[r²SCAN] Ti2Ir2Au in P4/mbm: ΔEf = -0.73 eV atom⁻¹
[r²SCAN] ordered Cr2Sn0.5Ge0.5N in P-6m2: average interband ε₂ between 800 and 2500 nm = 32